Simulation summary

formula  case  functional  result
pyrite-type MgSe2  temperature: 300  Boltzmann equation in PBEsol  directionally averaged lattice thermal conductivity κ_l at 300 K from the phonon BTE with PBEsol force constants 5.61 W m⁻¹ K⁻¹; lowest directional κ_L at 300 K from the PBEsol phonon Boltzmann transport equation 5.61 W m⁻¹ K⁻¹; lattice thermal conductivity anisotropy κ_max/κ_min at 300 K (PBEsol, BTE) 1.00; phonon ⟨Γ/ω⟩ at 300 K (PBEsol, BTE) 1.20 %; interband tunnelling share of κ_lat at 300 K (Boltzmann equation, PBEsol functional) 2.27 %
scheelite-type LuAsO4  temperature: 300, grain: 20  Boltzmann equation in PBEsol  directionally averaged lattice thermal conductivity κ_l at 300 K from the phonon BTE with PBEsol force constants 8.52 W m⁻¹ K⁻¹; lowest directional κ_L at 300 K from the PBEsol phonon Boltzmann transport equation 6.43 W m⁻¹ K⁻¹; lattice thermal conductivity anisotropy κ_max/κ_min at 300 K (PBEsol, BTE) 1.49; phonon ⟨Γ/ω⟩ at 300 K (PBEsol, BTE) 1.19 %; interband tunnelling share of κ_lat at 300 K (Boltzmann equation, PBEsol functional) 2.72 %; orientation-averaged lattice thermal conductivity κ_lat including grain-boundary scattering (d = 20 nm, T = 300 K, PBEsol-BTE) 3.36 W m⁻¹ K⁻¹